Relaxed structures from a DFT study of interstitial H near the interface of SiO2 on Ge(001)

They can include metastable forms and reference structures, such as a clean host or a free molecule. Learned potentials proposed many of the starting structures, and made any amorphous part.

A periodic cell (Ge192H9O142Si60, net moment 1 μB), relaxed in HSE06:
403
Lattice="11.3532 11.3532 0 -11.3532 11.3532 0 -0.0758 -0.4005 28.642" pbc="T T T"
O -0.052 5.7 0.388
O -5.756 11.241 0.359
O 5.57 11.22 0.384
O -0.053 17.038 0.372
Ge 9.83 10.118 0.632
Ge -4.373 6.905 0.761
Ge -1.488 10.093 0.826
Ge -4.45 18.234 0.804
Ge -1.096 4.372 0.894
Ge -1.104 15.725 0.906
Ge 3.632 3.69 1.043
Ge -4.677 12.459 1.045
Ge 6.654 12.453 1.04
Ge 3.623 15.042 1.043
Ge -6.852 10.048 1.053
Ge 4.397 10.091 1.057
Ge -9.371 13.196 1.1
Ge 1.947 13.217 1.074
Ge 1.11 18.134 1.132
Ge 1.047 6.839 1.164
Ge -2.939 5.47 2.16
Ge -2.954 16.827 2.163
Ge -0.202 19.927 2.152
Ge 0.035 2.726 2.301
Ge -5.682 8.343 2.305
Ge 5.573 8.346 2.28
Ge -0.286 8.521 2.299
Ge -2.959 11.26 2.322
Ge 8.411 11.261 2.259
Ge 0.016 14.081 2.326
Ge 2.683 5.496 2.381
Ge -8.52 11.286 2.369
Ge 2.753 11.31 2.382
Ge -5.91 14.079 2.367
Ge 5.427 14.074 2.365
Ge 2.696 16.821 2.421
Ge 9.863 12.673 3.65
Ge 6.992 15.468 3.647
Ge -1.568 18.382 3.578
Ge 1.307 21.19 3.643
Ge 4.147 6.948 3.705
Ge -1.596 6.956 3.675
Ge 1.269 9.831 3.683
Ge 7.043 9.766 3.687
Ge -1.512 12.684 3.689
Ge -4.357 15.469 3.664
Ge 4.183 18.302 3.692
Ge -4.302 9.775 3.764
Ge 1.305 4.133 3.857
Ge -7.155 12.622 3.879
Ge 4.162 12.63 3.872
Ge 1.3 15.478 3.882
Ge 5.599 5.546 5.111
Ge 2.711 8.397 5.094
Ge 11.267 11.245 5.097
Ge -0.102 11.255 5.13
Ge -2.933 14.085 5.119
Ge 8.425 14.068 5.087
Ge 5.608 16.893 5.114
Ge -0.165 16.98 5.11
Ge -2.922 19.718 5.124
Ge 2.728 19.749 5.072
Ge 2.749 2.705 5.225
Ge -0.154 5.583 5.153
Ge -2.921 8.355 5.177
Ge -5.729 11.181 5.207
Ge 5.623 11.176 5.158
Ge 2.74 14.055 5.251
Ge -1.545 4.141 6.548
Ge 1.306 6.985 6.55
Ge 7.004 6.96 6.54
Ge 4.149 9.779 6.538
Ge 9.86 9.802 6.519
Ge 7.036 12.632 6.538
Ge -1.543 15.533 6.537
Ge 1.313 18.345 6.529
Ge 1.308 1.281 6.574
Ge 4.195 4.137 6.572
Ge -4.358 6.952 6.565
Ge -7.216 9.78 6.551
Ge -1.491 9.8 6.553
Ge -4.312 12.64 6.568
Ge 1.303 12.634 6.598
Ge 4.197 15.493 6.575
Ge 5.574 8.366 7.948
Ge -0.107 2.725 7.953
Ge -2.943 5.543 7.991
Ge 2.748 5.557 7.959
Ge -5.788 8.366 7.957
Ge -0.084 8.398 8
Ge -8.623 11.208 7.973
Ge -2.909 11.214 7.976
Ge 2.74 11.204 7.975
Ge 8.444 11.213 7.954
Ge -5.746 14.059 7.985
Ge -0.111 14.101 7.95
Ge 5.611 14.052 7.975
Ge -2.945 16.912 7.989
Ge 2.746 16.915 7.953
Ge -0.087 19.756 7.978
Ge 1.334 4.122 9.377
Ge -1.516 6.964 9.407
Ge 4.173 6.96 9.382
Ge -4.366 9.792 9.361
Ge 1.332 9.813 9.421
Ge 6.993 9.793 9.352
Ge -7.184 12.622 9.379
Ge 4.174 12.623 9.377
Ge 9.853 12.649 9.358
Ge -1.499 12.663 9.36
Ge -4.337 15.48 9.41
Ge 1.337 15.482 9.377
Ge 7.017 15.469 9.409
Ge -1.511 18.325 9.399
Ge 4.168 18.314 9.383
Ge 1.323 21.168 9.412
Ge 2.753 2.685 10.8
Ge -0.073 5.538 10.808
Ge 5.584 5.542 10.813
Ge -2.956 8.398 10.806
Ge 2.775 8.387 10.797
Ge 8.401 8.401 10.8
Ge -5.77 11.197 10.803
Ge 5.588 11.197 10.798
Ge -0.096 11.275 10.803
Ge 11.255 11.267 10.805
Ge -2.91 14.04 10.8
Ge 2.754 14.04 10.799
Ge 8.447 14.034 10.798
Ge -0.071 16.897 10.804
Ge 5.584 16.892 10.804
Ge 2.771 19.744 10.789
Ge -1.473 4.074 12.213
Ge 4.189 4.087 12.211
Ge -4.373 6.976 12.235
Ge 1.363 6.977 12.191
Ge 6.982 6.984 12.234
Ge -7.186 9.792 12.246
Ge 4.171 9.795 12.246
Ge -1.56 9.88 12.185
Ge 9.799 9.872 12.183
Ge -4.327 12.604 12.196
Ge 7.032 12.597 12.194
Ge -1.47 15.431 12.207
Ge 4.194 15.442 12.205
Ge 1.372 18.331 12.185
Ge 1.338 1.287 12.258
Ge 1.336 12.645 12.261
Ge -0.08 8.485 13.497
Ge -2.921 16.858 13.549
Ge -0.068 19.832 13.489
Ge -2.924 5.503 13.56
Ge 2.778 5.523 13.59
Ge -5.727 13.994 13.615
Ge 5.636 13.999 13.604
Ge 2.788 16.879 13.586
Ge -0.077 2.679 13.711
Ge -5.798 8.378 13.702
Ge 5.556 8.384 13.705
Ge -8.621 11.186 13.684
Ge -2.972 11.231 13.712
Ge 2.732 11.19 13.681
Ge 8.388 11.218 13.704
Ge -0.08 14.039 13.715
Ge -1.445 6.977 14.81
Ge -1.426 18.317 14.793
Ge -4.283 4.061 15.001
Ge 4.175 12.625 15.034
Ge -4.288 15.426 14.991
Ge 1.316 4.205 15.068
Ge 4.114 6.949 15.091
Ge 1.318 9.752 15.101
Ge -7.183 12.611 15.054
Ge 9.842 12.604 15.144
Ge 1.326 15.563 15.061
Ge 4.128 18.293 15.099
Ge 1.325 21.094 15.1
Ge -4.398 9.78 15.15
Ge 6.97 9.776 15.152
Ge -1.523 12.624 15.159
Ge 0.361 6.17 16.208
Ge 0.375 17.522 16.207
Ge -2.654 19.778 16.249
Ge 3.026 2.994 16.307
Ge 5.462 5.307 16.327
Ge 2.216 7.853 16.341
Ge -2.668 8.453 16.269
Ge 3.042 14.36 16.301
Ge 5.479 16.655 16.346
Ge 2.231 19.201 16.343
Ge -2.546 3.054 16.4
Ge -2.572 14.429 16.414
H -1.458 4.127 16.519
Ge -0.359 10.906 16.507
Ge 10.991 10.881 16.499
Ge 5.553 11.272 16.523
Ge -5.82 11.242 16.557
H -1.482 15.497 16.552
O -1.449 9.57 16.84
O -1.453 20.901 16.845
O 4.223 4.172 16.854
O 4.231 15.531 16.89
O -4.699 12.335 17.374
O 6.629 12.391 17.365
O -3.042 18.872 17.705
O -4.932 5.699 17.803
O -0.482 6.025 17.771
O -3.098 7.627 17.756
H 2.522 8.189 17.798
O 4.62 10.465 17.815
O 2.448 13.696 17.838
O -4.981 17.045 17.807
O -0.452 17.381 17.778
H 2.525 19.539 17.803
O 2.46 2.337 17.858
O -6.744 10.454 17.87
O 5.824 8.175 18.044
O -2.926 2.705 18.098
O -5.646 8.117 18.148
O -2.999 14.105 18.107
O -0.075 -0.041 18.196
O -0.06 11.349 18.202
Si 6.953 7.069 18.426
Si -4.429 7.087 18.469
Si -4.292 13.286 18.619
Si 7.095 13.307 18.614
O 1.373 15.913 18.744
O 1.238 4.458 18.781
Si 5.204 9.398 18.887
Si -6.163 9.406 18.966
O -5.486 14.277 19.018
O 5.977 14.377 19.028
Si 2.271 14.637 19.133
Si 2.264 3.28 19.151
Si 0.161 5.583 19.18
Si 0.224 16.953 19.176
O -2.351 10.54 19.382
O 8.957 10.525 19.369
Si -0.751 10.737 19.537
Si 10.559 10.732 19.53
O 3.606 4.02 19.624
O -4.911 10.02 19.748
O 3.638 15.242 19.697
O 4.061 8.789 19.832
O 6.377 10.03 19.776
O 0.878 6.872 19.851
O -0.178 9.272 19.883
O 7.345 12.449 19.949
O 0.868 18.261 19.88
O -0.239 20.631 19.946
O -7.253 8.905 20.028
O -3.986 12.453 19.959
O -4.096 18.375 20.033
O -4.09 7.032 20.07
O -0.841 16.239 20.137
O -0.951 4.961 20.151
Si -3.669 10.9 20.226
Si 7.644 10.895 20.223
Si -6.272 15.078 20.153
Si 5.145 15.096 20.181
O 1.621 13.79 20.344
O 1.754 2.393 20.4
O -5.657 16.499 20.516
O 5.627 16.576 20.532
O -0.502 0.434 20.716
Si 0.583 8.18 20.755
O -0.459 11.738 20.77
Si 0.553 19.55 20.802
O -1.792 2.67 21.224
Si -4.448 5.915 21.197
O -1.749 13.993 21.233
Si -4.398 17.232 21.152
O -3.258 4.842 21.328
Si 3.492 8.354 21.272
O 1.956 8.849 21.305
Si -1.687 15.604 21.341
O -3.167 16.209 21.272
Si -1.759 4.28 21.359
Si -7.905 8.41 21.412
O 1.909 20.241 21.354
O 3.441 6.74 21.458
O 3.421 18.14 21.539
O -6.322 14.286 21.562
O 5.195 14.317 21.598
O -3.455 10.645 21.797
O 7.874 10.65 21.794
Si -0.89 1.483 21.866
Si 1.669 2.909 21.934
O 1.73 4.553 21.855
Si -0.861 12.808 21.901
Si 1.665 14.259 21.894
O 1.74 15.903 21.86
O -0.229 7.66 22.062
O -0.229 19.006 22.119
O 4.415 9.061 22.397
Si 2.723 5.699 22.478
Si 2.726 17.038 22.513
O 0.381 2.193 22.552
O 0.418 13.52 22.581
O -4.825 6.449 22.69
O 6.571 6.391 22.651
O -7.121 9.089 22.653
O 2.938 13.765 22.735
O -1.021 4.621 22.761
O -0.966 15.95 22.754
O -8.477 13.809 22.891
Si -7.09 14.631 22.946
Si 4.303 14.604 22.919
O -1.642 12.034 23.087
O 9.726 12.026 23.053
O 3.916 4.848 23.179
Si -3.126 11.42 23.173
Si 8.246 11.418 23.164
O 3.923 16.164 23.18
O -4.136 12.659 23.398
O 7.256 12.663 23.43
O 1.827 6.613 23.469
Si 0.413 7.422 23.536
O 4.982 11.458 23.505
O 1.812 17.906 23.529
O -6.467 11.523 23.575
Si 0.416 18.743 23.587
Si 4.523 9.934 23.754
Si -6.964 10.036 23.957
O -6.186 14.102 24.148
Si -1.403 5.186 24.218
O -2.98 5.421 24.178
Si -4.267 6.362 24.222
O 0.636 8.894 24.151
Si -5.512 12.643 24.231
Si 5.859 12.602 24.227
O 5.123 14.031 24.161
Si -1.38 16.49 24.21
O -2.97 16.647 24.153
Si -4.206 17.659 24.169
O 0.669 20.19 24.243
O -0.6 6.567 24.449
O 3.053 10.002 24.358
O -3.339 10.379 24.381
O 8.084 10.352 24.362
O 7.694 7.77 24.542
O -0.627 17.892 24.473
O -8.415 10.208 24.63
O -3.816 7.836 24.66
O 5.624 9.31 24.77
O -5.822 9.453 24.956
Si 7.209 9.206 25.079
Si 1.729 9.561 25.119
Si -4.223 9.298 25.191
Si -9.694 9.513 25.309
O -1.115 4.16 25.438
O -5.206 5.722 25.4
O -5.155 17.101 25.38
O -1.079 15.488 25.452
O 1.122 10.871 25.844
O 6.127 12.335 25.804
O -5.227 12.377 25.808
O -3.023 13.799 26.083
O 8.317 13.785 26.081
O 2.126 8.427 26.195
O -10.543 10.58 26.19
O 2.232 19.687 26.254
Si -2.14 3.682 26.6
Si -2.126 15.047 26.604
H -1.59 8.133 26.697
O 7.545 9.262 26.669
H -1.705 19.193 26.68
Si -4.809 4.967 26.8
O -3.783 9.406 26.753
Si -4.453 13.42 26.77
Si 6.89 13.399 26.761
O -5.307 14.811 26.844
O 6.018 14.781 26.839
Si -4.784 16.347 26.784
O -3.184 4.892 26.947
O -3.153 16.271 26.962
Si 0.76 11.152 27.391
O -0.832 11.46 27.547
Si 8.662 8.49 27.567
Si -2.644 8.613 27.616
H -1.111 12.382 27.598
Si 2.167 8.568 27.792
Si -10.543 10.863 27.788
Si 2.432 19.704 27.847
O -1.407 3.229 27.956
O 1.608 12.378 28
O -1.407 14.537 27.961
O -5.402 5.721 28.114
O 5.95 5.771 28.067
O -9.69 12.203 28.07
H 3.919 3.626 28.244
O -7.42 8.771 28.238
O 3.648 9.024 28.219
O 1.095 9.759 28.196
O -4.131 12.831 28.223
O 7.191 12.807 28.216
H 3.893 14.992 28.244
O 1.783 7.155 28.419
O -3.287 7.381 28.421
O 2.019 18.265 28.408
O -9.892 9.517 28.468
O 10.742 11.025 28.534
O -3.333 18.824 28.623

A periodic cell (Ge192H9O142Si60, charge -1), relaxed in HSE06:
403
Lattice="11.3532 11.3532 0 -11.3532 11.3532 0 -0.0758 -0.4005 28.642" pbc="T T T"
O -3.284 19.264 0.038
O -0.052 5.696 0.397
O 5.557 11.216 0.395
O -5.814 11.278 0.369
O -0.083 17.049 0.408
Ge 9.826 10.124 0.643
Ge -1.258 10.45 0.731
Ge 6.881 6.882 0.823
Ge -4.353 6.955 0.773
Ge -1.112 4.386 0.904
Ge -1.118 15.718 0.931
Ge 3.566 15.012 1.038
Ge 3.614 3.707 1.062
Ge -6.867 10.054 1.068
Ge 4.382 10.086 1.072
Ge -4.681 12.441 1.076
Ge 6.629 12.457 1.053
Ge -9.382 13.203 1.111
Ge 1.876 13.182 1.062
Ge 1 6.895 1.159
Ge 1.094 18.131 1.164
Ge -2.956 5.485 2.166
Ge -0.385 8.612 2.204
Ge -2.977 16.82 2.177
Ge -0.216 19.931 2.172
Ge 0.018 2.734 2.305
Ge -5.705 8.341 2.322
Ge 5.551 8.344 2.303
Ge -2.976 11.157 2.284
Ge 8.395 11.265 2.263
Ge -0.038 14.037 2.339
Ge 2.644 5.529 2.369
Ge -8.537 11.29 2.382
Ge 2.709 11.291 2.375
Ge -5.923 14.08 2.371
Ge 5.388 14.075 2.366
Ge 2.669 16.794 2.436
Ge -1.594 6.993 3.639
Ge 6.967 15.473 3.637
Ge -1.59 18.381 3.587
Ge 4.118 6.946 3.719
Ge 1.218 9.799 3.658
Ge 7.03 9.766 3.694
Ge -1.597 12.642 3.676
Ge 9.847 12.68 3.653
Ge -4.381 15.467 3.682
Ge 4.155 18.293 3.69
Ge 1.29 21.198 3.658
Ge -4.344 9.781 3.781
Ge 1.287 4.151 3.855
Ge -7.171 12.63 3.889
Ge 4.125 12.619 3.86
Ge 1.258 15.452 3.882
Ge 5.578 5.549 5.118
Ge -0.182 5.605 5.136
Ge 2.68 8.406 5.091
Ge 8.415 8.366 5.134
Ge -0.13 11.252 5.107
Ge 11.248 11.252 5.105
Ge -2.952 14.078 5.128
Ge 8.401 14.076 5.082
Ge 5.589 16.894 5.114
Ge -0.186 16.972 5.115
Ge 2.709 19.746 5.077
Ge 2.728 2.716 5.223
Ge -2.941 8.352 5.165
Ge -5.758 11.182 5.223
Ge 5.597 11.177 5.154
Ge 2.714 14.045 5.252
Ge -1.562 4.153 6.537
Ge 1.286 6.987 6.547
Ge 6.985 6.962 6.546
Ge -1.511 9.798 6.542
Ge 4.127 9.778 6.536
Ge 9.844 9.805 6.525
Ge 7.015 12.635 6.532
Ge -1.567 15.53 6.543
Ge 1.293 18.341 6.529
Ge 1.292 1.29 6.577
Ge 4.176 4.139 6.578
Ge -4.37 6.952 6.561
Ge -7.241 9.781 6.56
Ge -4.336 12.642 6.577
Ge 1.273 12.622 6.589
Ge 4.176 15.488 6.568
Ge -0.128 2.734 7.948
Ge 5.556 8.371 7.949
Ge -0.128 14.097 7.947
Ge -2.961 5.543 7.989
Ge 2.727 5.561 7.96
Ge -5.802 8.365 7.953
Ge -0.105 8.4 7.996
Ge -8.646 11.21 7.978
Ge -2.924 11.211 7.972
Ge 2.719 11.204 7.972
Ge 8.424 11.217 7.953
Ge -5.766 14.059 7.991
Ge 5.593 14.052 7.972
Ge -2.962 16.913 7.993
Ge 2.73 16.912 7.95
Ge -0.102 19.755 7.98
Ge 1.317 4.124 9.377
Ge -1.532 6.964 9.404
Ge 4.157 6.96 9.382
Ge -4.381 9.791 9.36
Ge 1.314 9.811 9.419
Ge 6.977 9.796 9.352
Ge -7.202 12.621 9.381
Ge 4.156 12.621 9.373
Ge -1.516 12.659 9.358
Ge 9.838 12.653 9.355
Ge -4.354 15.48 9.414
Ge 1.322 15.478 9.372
Ge 7.003 15.467 9.407
Ge -1.527 18.325 9.401
Ge 4.156 18.312 9.377
Ge 1.305 21.169 9.416
Ge 2.738 2.686 10.8
Ge -0.09 5.54 10.808
Ge 5.569 5.543 10.814
Ge -2.97 8.399 10.804
Ge 2.76 8.388 10.796
Ge 8.387 8.404 10.798
Ge -5.784 11.197 10.803
Ge 5.572 11.2 10.796
Ge -0.11 11.274 10.802
Ge 11.241 11.27 10.804
Ge -2.924 14.038 10.798
Ge 2.742 14.04 10.796
Ge 8.433 14.034 10.798
Ge -0.083 16.895 10.8
Ge 5.573 16.893 10.801
Ge 2.762 19.744 10.784
Ge -1.485 4.074 12.214
Ge 4.175 4.086 12.211
Ge -4.383 6.974 12.233
Ge 1.349 6.978 12.19
Ge 6.971 6.986 12.232
Ge -7.198 9.789 12.246
Ge 4.158 9.796 12.245
Ge -1.574 9.88 12.185
Ge 9.789 9.87 12.181
Ge -4.341 12.604 12.197
Ge 7.022 12.596 12.192
Ge -1.481 15.428 12.204
Ge 4.186 15.441 12.2
Ge 1.365 18.327 12.178
Ge 1.329 1.287 12.258
Ge 1.325 12.645 12.258
Ge -0.091 8.488 13.496
Ge -2.929 16.859 13.544
Ge -0.071 19.83 13.479
Ge -2.932 5.506 13.562
Ge 2.765 5.523 13.588
Ge -5.738 13.994 13.617
Ge 5.631 14.004 13.6
Ge 2.781 16.877 13.582
Ge -0.086 2.679 13.708
Ge -5.807 8.376 13.7
Ge 5.546 8.387 13.703
Ge -8.628 11.186 13.685
Ge -2.985 11.231 13.713
Ge 2.722 11.193 13.68
Ge 8.379 11.213 13.7
Ge -0.089 14.039 13.712
Ge -1.45 6.977 14.813
Ge -1.421 18.309 14.782
Ge -4.288 4.062 15.005
Ge 4.173 12.628 15.026
Ge -4.298 15.432 14.988
Ge 1.306 4.205 15.069
Ge 4.103 6.952 15.085
Ge 1.305 9.758 15.101
Ge -7.188 12.607 15.06
Ge 9.837 12.597 15.137
Ge 1.323 15.559 15.058
Ge 4.123 18.289 15.095
Ge 1.316 21.09 15.095
Ge -4.409 9.776 15.151
Ge 6.97 9.769 15.152
Ge -1.533 12.627 15.157
Ge 0.361 6.175 16.21
Ge 0.378 17.518 16.204
Ge -2.652 19.76 16.238
Ge 3.017 2.99 16.305
Ge 5.447 5.31 16.322
Ge 2.21 7.86 16.334
Ge -2.675 8.453 16.267
Ge 3.041 14.359 16.297
Ge 2.228 19.2 16.338
Ge -2.542 3.051 16.391
Ge -2.579 14.436 16.407
Ge 5.472 16.654 16.35
H -1.454 4.125 16.506
Ge -0.372 10.911 16.51
Ge 10.978 10.869 16.494
Ge 5.56 11.281 16.51
H -1.491 15.507 16.542
Ge -5.821 11.239 16.568
O 4.218 4.166 16.847
O -1.466 9.578 16.846
O 4.23 15.526 16.899
O -1.47 20.895 16.852
O -4.676 12.317 17.375
O 6.627 12.401 17.365
O -3.016 18.806 17.674
O -4.95 5.706 17.812
O -0.46 6.046 17.786
O -3.101 7.617 17.751
H 2.515 8.192 17.791
O 4.623 10.468 17.794
O 2.45 13.694 17.834
O -5.02 17.048 17.817
O -0.426 17.374 17.786
H 2.522 19.541 17.798
O 2.462 2.342 17.863
O -6.74 10.468 17.897
O 5.895 8.213 17.984
O -2.901 2.692 18.092
O -3.002 14.118 18.102
O -0.086 -0.054 18.191
O -5.642 8.133 18.152
O -0.075 11.362 18.203
Si 6.965 7.062 18.404
Si -4.434 7.093 18.47
Si -4.273 13.27 18.62
Si 7.117 13.305 18.614
O 1.441 15.946 18.737
O 1.252 4.465 18.796
Si 5.222 9.393 18.847
Si -6.153 9.414 18.986
O -5.487 14.232 19.031
O 6.021 14.39 19.043
Si 2.291 14.637 19.13
Si 2.284 3.289 19.156
Si 0.186 5.601 19.193
Si 0.27 16.959 19.177
O -2.323 10.485 19.424
O 8.958 10.488 19.389
Si 10.559 10.724 19.532
O 3.631 4.028 19.618
Si -0.729 10.734 19.551
O 4.076 8.711 19.739
O 3.667 15.189 19.723
O -4.897 10.026 19.764
O 6.361 10.037 19.773
O 0.92 6.88 19.867
O -0.094 9.292 19.886
O 7.368 12.439 19.943
O 0.896 18.274 19.882
O 7.243 7.03 20.016
O -3.929 12.44 19.953
O -0.215 20.638 19.966
O -4.094 7.042 20.07
O -7.233 8.905 20.055
O -0.772 16.218 20.141
O -0.936 4.992 20.159
Si -3.643 10.885 20.248
Si 7.641 10.881 20.228
Si -6.257 15.055 20.161
Si 5.179 15.091 20.2
O 1.597 13.806 20.327
O 1.787 2.395 20.406
O -5.607 16.457 20.529
O 5.629 16.583 20.545
O -0.503 0.447 20.697
Si 0.65 8.197 20.768
O -0.451 11.745 20.778
Si 0.579 19.553 20.817
Si -4.367 17.235 21.144
O -1.786 2.689 21.197
Si -4.444 5.93 21.204
Si 3.57 8.332 21.221
O -1.735 14.002 21.244
O -3.25 4.86 21.323
O 2.04 8.846 21.305
Si -1.642 15.611 21.343
O -3.104 16.253 21.251
Si -1.751 4.298 21.355
Si -7.882 8.411 21.441
O 1.932 20.243 21.378
O 3.492 6.726 21.462
O -6.337 14.262 21.568
O 5.254 14.32 21.621
O 3.438 18.139 21.565
Si -0.889 1.501 21.843
O -3.449 10.647 21.823
O 7.856 10.647 21.803
Si 1.682 2.914 21.938
O 1.754 4.557 21.853
Si -0.85 12.812 21.912
Si 1.676 14.26 21.882
O 1.761 15.903 21.861
O -0.177 7.699 22.073
O -0.206 18.996 22.127
O 4.602 9.064 22.235
O 0.382 2.205 22.535
Si 2.751 5.699 22.481
Si 2.743 17.03 22.53
O 6.606 6.392 22.644
O 0.437 13.52 22.583
O -4.81 6.47 22.695
O -7.096 9.083 22.683
O 2.966 13.75 22.687
O -1.015 4.615 22.76
O -0.924 15.949 22.759
O -8.482 13.81 22.915
Si 4.323 14.589 22.919
O 9.726 12.046 23.027
Si -7.086 14.62 22.96
O -1.632 12.041 23.096
O 3.935 4.841 23.186
Si -3.114 11.42 23.201
Si 8.261 11.414 23.167
O 3.936 16.146 23.191
O -4.127 12.658 23.421
O 1.853 6.614 23.465
O 4.988 11.427 23.529
O 7.257 12.637 23.467
O 1.823 17.89 23.548
Si 0.44 7.425 23.553
Si 4.635 9.859 23.647
O -6.456 11.514 23.608
Si 0.429 18.731 23.601
Si -6.937 10.023 23.996
O -2.955 16.595 24.134
Si -1.395 5.181 24.219
O -2.97 5.428 24.168
Si -4.249 6.381 24.229
O 0.657 8.874 24.217
O 3.141 9.74 24.15
O 5.109 14 24.174
O -6.178 14.096 24.159
Si -1.36 16.47 24.217
Si -4.161 17.642 24.159
Si -5.501 12.638 24.258
Si 5.855 12.578 24.255
O 0.684 20.18 24.252
O -0.58 6.554 24.441
O 8.167 10.332 24.357
O -3.323 10.385 24.408
O 7.804 7.732 24.522
O -0.623 17.882 24.48
O -3.789 7.846 24.677
O 5.727 9.249 24.676
O -8.393 10.183 24.663
Si 7.299 9.165 25.049
O -5.792 9.449 24.992
Si 1.881 9.476 25.071
Si -4.186 9.3 25.244
Si -9.685 9.499 25.328
O -1.115 4.151 25.435
O -5.195 5.731 25.394
O -5.127 17.119 25.37
O -1.065 15.476 25.462
O 1.501 10.879 25.763
O 6.119 12.341 25.836
O -5.223 12.386 25.835
O 2.283 8.346 26.149
O -3.021 13.802 26.11
O 8.308 13.796 26.095
O -10.536 10.575 26.198
O 2.216 19.666 26.277
Si -2.139 3.691 26.607
O 7.583 9.226 26.645
Si -2.118 15.051 26.62
H -1.697 19.126 26.74
Si -4.795 4.997 26.805
H -1.576 8.16 26.794
O -3.756 9.419 26.796
Si -4.452 13.43 26.8
Si 6.881 13.419 26.782
O -5.298 14.83 26.846
Si -4.77 16.363 26.782
O -3.17 4.914 26.944
O -0.731 11.415 26.937
O 6.023 14.811 26.856
O -3.139 16.289 26.954
Si 0.843 11.14 27.219
H -1.108 12.224 27.291
Si 8.672 8.47 27.594
Si 2.213 8.529 27.744
Si -2.579 8.724 27.734
Si -10.547 10.863 27.797
Si 2.417 19.696 27.872
O -1.412 3.235 27.963
O 1.145 9.743 28.037
O 1.518 12.386 27.986
O -1.409 14.558 27.979
O -5.37 5.785 28.102
O 5.958 5.795 28.055
O -9.694 12.201 28.081
O 3.678 8.971 28.24
O 7.175 12.825 28.237
H 3.904 3.625 28.259
O -7.437 8.772 28.254
O -4.151 12.848 28.256
H 3.863 14.998 28.254
O 1.764 7.145 28.391
O 2.004 18.26 28.438
O -3.24 7.48 28.538
O -9.91 9.512 28.481
O 10.733 11.03 28.533
